Calculated properties

H2 adsorbed on a full inhibitor layer of dichlorodimethylsilane (bound by SiMe2Cl2 + H* → SiC2H6Cl* + HCl; 2.8 per nm²) on amorphous SiO2 surface bearing 4.1 OH groups per nm² (1.45 nm² of surface per supercell) was studied in HSE06-D3(BJ)//r²SCAN+rVV10 (remark: r2SCAN+rVV10 missed its lab check on layers' densities and losses; one patch of a glass that a learned potential made; the slab has a lower form), where its energy change on adsorption of the intact molecule (negative if bound) equals -0.09 eV.